DFT results

DFT-r2SCAN predicts that an interstitial Pd atom in zincblende Si0.5Ge0.5 (ordered phase of the alloy, lowest-energy point on the hopping path) (remark: not checked against measurements) has a V_rel (q = 0) of 10.3 Å3.